First-principles data

## Ti(CH3)Cl3 on the Si-terminated TiSi2(111) slab (Strukturbericht C54, initial Cl adatom density 10.3 per nm²), cell cross-section 1.36 nm^2
optB88-vdW//rev-vdW-DF2 results
remark: the same calculation in rev-vdW-DF2 missed its lab check on clean surfaces; the surface itself rearranges; the layer rearranges into a lower form than its reference; it may split as it lands; the layer has a lower arrangement that the search missed; may include a further rebuilding of the surface
adsorption energy E_ads (negative = bound): -0.58 eV

## SiH(CH3)3 adsorbed on Ru(0001) precovered with 2.5 acac per nm², 1.59 nm² cell, acac: acetylacetonate
optB88-vdW//rev-vdW-DF2 results
remark: the same calculation in rev-vdW-DF2 missed its lab check on clean surfaces
adsorption energy E_ads (negative = bound): -0.66 eV

## HI adsorbed on Rh(111) precovered with 1.9 (EtCp) per nm², 1.57 nm² cell
RPBE//rev-vdW-DF2 results
remark: the same calculation in rev-vdW-DF2 missed its lab check on clean surfaces
adsorption energy E_ads (negative = bound): 0.18 eV

## Cl adatom on Si-terminated tetragonal MoSi2(112) at an initial F coverage of 16.9 nm⁻², cell cross-section 1.24 nm^2
optB88-vdW//rev-vdW-DF2 results
remark: the same calculation in rev-vdW-DF2 missed its lab check on clean surfaces; the surface itself rearranges; the layer rearranges into a higher form than its reference, and a lower one may exist; the layer has a lower arrangement that the search missed; may include a further rebuilding of the surface
adsorption energy E_ads (negative = bound): -2.48 eV
ΔΔE_ads vs. clean surface (positive = weaker binding): 1.28 eV

## SiH3CH3* on Co–Si-terminated CoSi(100) with 1.9 preadsorbed Cp groups per nm², cell cross-section 1.56 nm^2
rev-vdW-DF2 results
remark: this method missed its lab check on clean surfaces; it may split as it lands
adsorption energy E_ads (negative = bound): -1.22 eV

## WOF on Si-terminated tetragonal WSi2(112) with 9.6 preadsorbed F atoms per nm², cell cross-section 1.24 nm^2
RPBE//rev-vdW-DF2 results
remark: the same calculation in rev-vdW-DF2 missed its lab check on clean surfaces; the surface itself rearranges; the layer rearranges into a higher form than its reference, and a lower one may exist; may include a further rebuilding of the surface
adsorption energy E_ads (negative = bound): -4.04 eV
ΔΔE_ads vs. clean surface (positive = weaker binding): 0.89 eV

## bare Ge(111)-(2×2) with adatoms and rest atoms, with adsorbed CO, not dissociated, surface concentration 0.60E14 cm-2
rev-vdW-DF2//r2SCAN+rVV10 results
remark: the same calculation in r2SCAN+rVV10 missed its lab check; at best metastable, as a reacted form is lower in r2SCAN+rVV10
adsorption energy (negative if bound): -0.17 eV

## Sc(N(CH3)2)3 adsorbed on Al/Sc-terminated Al3Sc(111) precovered with 3.4 CH3CH(CH2)CH3 per nm², cell cross-section 2.03 nm^2
rev-vdW-DF2 results
remark: this method missed its lab check on clean surfaces
adsorption energy E_ads (negative = bound): -0.81 eV